{"formula": "thorium nitride iodide", "sg": "P4/nmm", "xc": "r²SCAN+D4, averaged at 300 K", "⟨m_h*⟩ [m_e]": 1.27}
{"formula": "Na2Al2Sb2O7", "sg": "P-3m1", "xc": "a calculation of effective masses (r²SCAN on HSE06's structure, without spin-orbit coupling)", "⟨m_h*⟩ [m_e]": 1.97, "electron effective mass for density of states calculations [m_e]": 1.05, "lightest principal electron mass [m_e]": 0.58, "electron effective mass in the heaviest direction [m_e]": 0.95, "vertical energy gap from the conduction band edge to the next band up [eV]": 1.79, "density of states effective mass of holes m_dh [m_e]": 2.90}
{"formula": "CsLiMnS2", "sg": "I-4m2", "xc": "r²SCAN, averaged at 300 K", "⟨m_h*⟩ [m_e]": 1.38}
{"formula": "BInN2", "sg": "R-3m", "xc": "r²SCAN, averaged at 300 K", "⟨m_h*⟩ [m_e]": 0.757}
{"formula": "Mn3(BO3)2", "sg": "Pnnm", "xc": "r²SCAN+U, averaged at 300 K", "⟨m_h*⟩ [m_e]": 7.03}
{"formula": "CaGeN2", "sg": "Pna21", "xc": "r²SCAN, averaged at 300 K", "⟨m_h*⟩ [m_e]": 3.45}
{"formula": "GaI3Mg2Te2", "sg": "P3m1", "xc": "r²SCAN+rVV10, averaged at 300 K", "⟨m_h*⟩ [m_e]": 1.43}
{"formula": "zinc blende ZnSe", "xc": "a calculation of effective masses (r²SCAN on HSE06's structure, without spin-orbit coupling)", "⟨m_h*⟩ [m_e]": 0.67, "electron effective mass for density of states calculations [m_e]": 0.13, "lightest principal electron mass [m_e]": 0.13, "electron effective mass in the heaviest direction [m_e]": 0.13, "vertical energy gap from the conduction band edge to the next band up [eV]": 4.54, "density of states effective mass of holes m_dh [m_e]": 2.01, "experimental value": "hole mass 0.6 m_e (zincblende), electron mass 0.14 m_e (zincblende, 300 K)"}
{"formula": "Pb(OH)I", "sg": "Pnma", "xc": "r²SCAN+rVV10, averaged at 300 K", "⟨m_h*⟩ [m_e]": 1.36}
{"formula": "GaInS5Zn3", "sg": "R3m", "xc": "r²SCAN+rVV10, averaged at 300 K", "⟨m_h*⟩ [m_e]": 0.92}
{"formula": "CrKSe2", "sg": "R-3m", "xc": "r²SCAN, averaged at 300 K", "⟨m_h*⟩ [m_e]": 1.78}
{"formula": "tetragonal lithium metaborate", "xc": "r²SCAN, averaged at 300 K", "⟨m_h*⟩ [m_e]": 1.85}
{"formula": "Al2GeS4", "sg": "P-3m1", "xc": "r²SCAN+rVV10, averaged at 300 K", "⟨m_h*⟩ [m_e]": 1.39}
{"formula": "GaSiSe", "sg": "R-3m", "xc": "a calculation of effective masses (r²SCAN on HSE06+D3's structure, without spin-orbit coupling)", "⟨m_h*⟩ [m_e]": 0.27, "electron effective mass for density of states calculations [m_e]": 1.13, "lightest principal electron mass [m_e]": 0.33, "electron effective mass in the heaviest direction [m_e]": 0.33, "vertical energy gap from the conduction band edge to the next band up [eV]": 0.54, "density of states effective mass of holes m_dh [m_e]": 0.47}
{"formula": "Ge2MgO6Sr", "sg": "R3", "xc": "a calculation of effective masses (r²SCAN on HSE06's structure, without spin-orbit coupling)", "⟨m_h*⟩ [m_e]": 4.12, "electron effective mass for density of states calculations [m_e]": 0.36, "lightest principal electron mass [m_e]": 0.33, "electron effective mass in the heaviest direction [m_e]": 0.45, "vertical energy gap from the conduction band edge to the next band up [eV]": 3.12, "density of states effective mass of holes m_dh [m_e]": 14.22}
{"formula": "InCrHf2Se6", "sg": "R-3", "xc": "r²SCAN, averaged at 300 K", "⟨m_h*⟩ [m_e]": 0.87}
{"formula": "Ba2ClP", "sg": "R-3m", "xc": "r²SCAN+rVV10, averaged at 300 K", "⟨m_h*⟩ [m_e]": 3.77}
{"formula": "cuprous chromite", "sg": "P63/mmc", "xc": "r²SCAN+U, averaged at 300 K", "⟨m_h*⟩ [m_e]": 3.71}
{"formula": "kyawthuite (BiSbO4)", "sg": "C2/c", "xc": "a calculation of effective masses (r²SCAN on HSE06's structure, without spin-orbit coupling)", "⟨m_h*⟩ [m_e]": 2.18, "electron effective mass for density of states calculations [m_e]": 1.45, "lightest principal electron mass [m_e]": 0.45, "electron effective mass in the heaviest direction [m_e]": 3.41, "vertical energy gap from the conduction band edge to the next band up [eV]": 0.74, "density of states effective mass of holes m_dh [m_e]": 3.85}
{"formula": "hafnon (hafnium silicate)", "xc": "a calculation of effective masses (r²SCAN on HSE06's structure, without spin-orbit coupling)", "⟨m_h*⟩ [m_e]": 2.45, "electron effective mass for density of states calculations [m_e]": 10.46, "lightest principal electron mass [m_e]": 1.78, "electron effective mass in the heaviest direction [m_e]": 16.53, "vertical energy gap from the conduction band edge to the next band up [eV]": 0.09, "density of states effective mass of holes m_dh [m_e]": 3.65}
{"formula": "Cl3Cs4SbZn", "sg": "Pmn21", "xc": "a calculation of effective masses (r²SCAN on HSE06's structure, without spin-orbit coupling)", "⟨m_h*⟩ [m_e]": 0.30, "electron effective mass for density of states calculations [m_e]": 0.33, "lightest principal electron mass [m_e]": 0.14, "electron effective mass in the heaviest direction [m_e]": 1.38, "vertical energy gap from the conduction band edge to the next band up [eV]": 0.37, "density of states effective mass of holes m_dh [m_e]": 0.64}
{"formula": "KLaSiS4", "sg": "P21", "xc": "r²SCAN+rVV10, averaged at 300 K", "⟨m_h*⟩ [m_e]": 0.90}
{"formula": "Na5BiO5", "sg": "C2/m", "xc": "r²SCAN, averaged at 300 K", "⟨m_h*⟩ [m_e]": 6.35}
{"formula": "RbSb", "sg": "P212121", "xc": "r²SCAN+rVV10, averaged at 300 K", "⟨m_h*⟩ [m_e]": 1.01}
{"formula": "γ-copper(I) bromide", "sg": "F-43m", "xc": "a calculation of effective masses (r²SCAN on HSE06's structure, without spin-orbit coupling)", "⟨m_h*⟩ [m_e]": 1.43, "electron effective mass for density of states calculations [m_e]": 0.20, "lightest principal electron mass [m_e]": 0.21, "electron effective mass in the heaviest direction [m_e]": 0.21, "vertical energy gap from the conduction band edge to the next band up [eV]": 5.00, "density of states effective mass of holes m_dh [m_e]": 3.70, "experimental value": "hole mass 1.4 m_e (from emission band temperature shift, exciton-electron collision emission), electron mass 0.25 m_e (cubic (Td), single crystal)"}
{"formula": "Pt3Rb2Te4", "sg": "Fmmm", "xc": "r²SCAN+rVV10, averaged at 300 K", "⟨m_h*⟩ [m_e]": 0.53}
{"formula": "AsIn3Se3", "sg": "Cmc21", "xc": "r²SCAN+rVV10, averaged at 300 K", "⟨m_h*⟩ [m_e]": 0.49}
{"formula": "ClMnSbSe2", "sg": "C2/m", "xc": "r²SCAN+rVV10, averaged at 300 K", "⟨m_h*⟩ [m_e]": 0.71}
{"formula": "2H-PbI2", "sg": "P-3m1", "xc": "r²SCAN+rVV10, averaged at 300 K", "⟨m_h*⟩ [m_e]": 1.08}
{"formula": "PbInBr3", "sg": "Cmcm", "xc": "r²SCAN, averaged at 300 K", "⟨m_h*⟩ [m_e]": 1.279}
{"formula": "AsCsMn", "sg": "P4/nmm", "xc": "r²SCAN+rVV10, averaged at 300 K", "⟨m_h*⟩ [m_e]": 0.90}
{"formula": "CsO10Pb2Ta3", "sg": "P4/mmm", "xc": "r²SCAN, averaged at 300 K", "⟨m_h*⟩ [m_e]": 0.79}